With r2SCAN, we obtain for a neutral missing tantalum atom in cubic Fe4VTa (F-43m) (24 atoms per supercell) (remark: doubtful) a density of states within about 0.4 eV of the Fermi level of 0.815 states/eV per atom, a spin polarisation near the Fermi level of -18.65 %, a net spin moment of the cell of 24.57 μB and a largest spin moment on one atom of 2.417 μB.